Computed values

compound, symmetry, theory, result
(NH₄)₂Cd(NH₃)₂(C₂O₄)Cl₂, #2, r2SCAN+rVV10, D_calc 2.21 g/cc; decomposition energy ΔEd (compound minus competing phases) 25 meV per atom; atomization energy per atom 3.84 eV per atom
Nb₂Hg₂O₇, #227, an optimally tuned hybrid (PBE-based), short-range HFX fraction αSR (tuned) 19.5 %; Wannier spread Ω of the orbital used for tuning 1.23 Å²